DFT results

At the DFT (r2SCAN) level, monoclinic MoAs2 (#12) (external pressure of 5 GPa) shows a longest distance from Mo to its first shell of neighbours of 3.283 Å and a change in volume of -3.088 %.

At the r2SCAN+rVV10 level, monoclinic MgMoSe4 (#15) (biaxially strained by -3% in the (010) plane) shows a longest distance from Mo to its first shell of neighbours of 2.803 Å and a strain normal to the (010) plane of 3.822 %.

At the r2SCAN+D3(BJ) level, orthorhombic ZrMoS4 (#59) (uniaxial [100] strain of +1.2%) shows a longest distance from Mo to its first shell of neighbours of 2.442 Å and a mean transverse strain of -0.383 %.

According to DFT (r2SCAN), Ti2MoZr6N3 (C2/m) (-1% uniaxial strain along [010]) has a longest distance from Mo to its first shell of neighbours of 2.066 Å and a mean transverse strain of 0.278 %.

According to hybrid DFT (HSE06), monoclinic HfMo2O8 (#15) (uniaxial [100] strain of +3%) has a longest distance from Mo to its first shell of neighbours of 2.051 Å and a mean transverse strain of -1.416 %.

According to DFT (r2SCAN), Pt2Mo-type MoNi2 (#71) (biaxially strained by -1.5% in the (001) plane) has a longest distance from Mo to its first shell of neighbours of 2.564 Å and a strain normal to the (001) plane of 1.236 %.